Simulation summary

SrCu2Al3 (space group Cmcm), neutral Sr vacancy, 24-atom cell by PBEsol → electronic density of states near the Fermi level (within about 0.4 eV) 0.317 states/eV per atom
MnFeAl2 (space group I-4m2) by PBEsol → min. optical phonon freq. at Γ (imag. as negative) 211.1 1/cm
Mg6In2N (space group Fm-3m), neutral In_{N}, supercell of 72 atoms by HISS → electronic density of states near the Fermi level (within about 0.4 eV) 0.333 states/eV per atom
YHBr2 (space group R3m), neutral H vacancy, 28-atom cell by r2SCAN+D3(BJ) → total spin magnetic moment of the cell 1 μB, largest single-site spin moment (m_max) 0.080 μB
MnPd2O6 (space group P-31m), sheet, 1 layer by HSE06 → ionisation energy 9.29 eV
YHBrI (space group R3m) by PET-OMat-S+D3(BJ) (machine-learned potential) → VRH shear modulus G 17.91 GPa, VRH Young's modulus 44.93 GPa, single-crystal elastic constant C11 97.93 GPa, single-crystal elastic constant C12 22.03 GPa, single-crystal elastic constant C13 5.76 GPa, single-crystal elastic constant C33 41.38 GPa
AgSbS (space group Pnma) by PBEsol → VRH shear modulus G 12.92 GPa, VRH Young's modulus 35.74 GPa, Voigt-Reuss-Hill Poisson ratio ν_VRH 0.383, speed of sound (longitudinal, polycrystalline) 3.501 km/s, speed of sound (shear waves, polycrystal) 1.526 km/s, Debye temperature ΘD from the average sound velocity 172.9 K
Ti2Pt2GaSb(1 1 0) surface (space group I-42d), t_film = 4.3 Å by PET-OMat-S+D3(BJ) (machine-learned potential) → surface energy γ 1.98 J/m²
YTaAl (space group P4/nmm), neutral Y vacancy, 24-atom cell by rev-vdW-DF2 → electronic density of states near the Fermi level (within about 0.4 eV) 0.940 states/eV per atom
YPdGa2Al4 (space group P4/mmm), neutral Y_{i}, supercell of 32 atoms by PBEsol → electronic density of states near the Fermi level (within about 0.4 eV) 0.359 states/eV per atom
Zr4In2N (space group I41/amd), Hf substituting for Zr (14-fold site), 1 in 16 by HSE06 → electronic density of states near the Fermi level (within about 0.4 eV) 0.446 states/eV per atom
CoGa4Al (space group I4/mcm), neutral V_{Ga}, supercell of 24 atoms by r2SCAN → mean outward relaxation of the nearest neighbours around the defect -0.130 Å, maximum host-atom displacement 1.246 Å
BaLa2O4 (space group Cmcm), P_{O} (next to 2 Ba and 2 La), 6.25% P doping by HISS → computed energy gap between occupied and unoccupied states 1.695 eV, total spin magnetic moment of the cell 1 μB, largest single-site spin moment (m_max) 0.627 μB
IrNiCu2Ag3 (space group Cm) by r2SCAN → electronic density of states near the Fermi level (within about 0.4 eV) 0.735 states/eV per atom, enthalpy of mixing ΔH_mix from the Cm end members IrNiCu5 and IrNiAg5 70.21 meV per atom
IrRh2Pt (space group R-3m) by mBEEF (remark: doubtful: it includes the strain energy of another functional's geometry) → E_f -0.02 eV per atom
beta-BaV2P4O14 by HSE06 → computed energy gap between occupied and unoccupied states 3.199 eV, largest single-site spin moment (m_max) 1.636 μB